DFT results

| Formula | Symmetry | Method | Remark | Direct absorption edge (α = 1 μm⁻¹) [eV] | Computed onset energy in excess of the band gap Eg [eV] | Direct absorption edge (α = 10 μm⁻¹) [eV] | 589 nm absorption coefficient due to k-conserving transitions [per μm] | Theoretical maximum power conversion efficiency of a 0.5 μm thick solar cell from direct absorption [%] |
|---|---|---|---|---|---|---|---|---|
| C6H18N8O6S2 | P-1 | r2SCAN+rVV10 shifted to the HSE06 gap | - | 4.43 | 0.19 | 4.55 | 0.00 | 0.0 |
| YAgF4 | I41/amd | r2SCAN shifted to the HSE06 gap | - | 5.76 | 1.09 | 7.34 | 0.00 | 0.0 |
| NaSeO2Br | #11 | r2SCAN shifted to the HSE06 gap | - | 3.10 | 0.45 | 3.26 | 0.00 | 2.9 |
| C30H32N2 | #2 | r2SCAN+rVV10 shifted to the HSE06 gap | - | 4.72 | 0.14 | 5.43 | 0.00 | 0.0 |
| C4H4N2S2 | #14 | r2SCAN+rVV10 shifted to the HSE06 gap | - | 3.37 | 0.09 | 3.62 | 0.00 | 1.8 |
| (NH4)2(N2H6)(SO4)2 | P-1 | r2SCAN+rVV10 shifted to the HSE06 gap | - | 8.44 | 1.05 | 9.36 | 0.00 | 0.0 |
| C8H8DyNO9 | #2 | r2SCAN+rVV10 shifted to the HSE06 gap | 4f levels left out | 3.94 | 0.10 | 4.00 | 0.00 | 0.1 |
| CaMn(BO3)2 | #148 | r2SCAN+U shifted to the HSE06 gap | - | 3.85 | 0.07 | 3.86 | 0.00 | 0.2 |